Q: What does r2SCAN give for an O atom (bonded to 4 In; 2.88 Å from the defect) at an O vacancy holding one H (charge +1; as H on metal; the missing O was bonded to 3 In and 1 Ga; nearest metals Ga at 1.8 Å, In at 2.3 Å, In at 2.4 Å, Ga at 3.2 Å and In at 3.3 Å) in In-Ga-O in the amorphous phase (In:Ga at. ratio 1:1) (remark: not checked against measurements; a learned potential made the glass; without the cell's charged background, about 0.2 eV higher per unit of positive charge; with the core hole its sign may differ)?
A: The initial-state O 1s binding-energy shift (relative to its element's mean in the defect-free film) is 0.48 eV and the initial-state O 1s binding-energy shift (relative to the same atom without the defect) is 0.31 eV.

Q: What does r2SCAN give for an O atom (bonded to 2 In and 1 Ga; 2.50 Å from the defect) at an O vacancy (charge 0; the missing O was bonded to 1 In, 1 Ga and 2 Zn; nearest metals Ga at 1.7 Å, In at 1.9 Å, Zn at 2.0 Å, Zn at 2.6 Å and Ga at 2.8 Å) in a-In–Ga–Zn–O with cation ratio In:Ga:Zn = 2:1:3 (remark: not checked against measurements; a learned potential made the glass; it may ionize in a larger cell; with the core hole its sign may differ)?
A: The initial-state O 1s binding-energy shift (relative to its element's mean in the defect-free film) is -0.03 eV and the initial-state O 1s binding-energy shift (relative to the same atom without the defect) is -0.17 eV.